Calculated properties

## In migration in bulk fcc Rh
RPBE results
remark: the same calculation in r2SCAN missed its lab check
migration barrier of the pair of substitutional In and a vacancy on Rh sites: 1.74 eV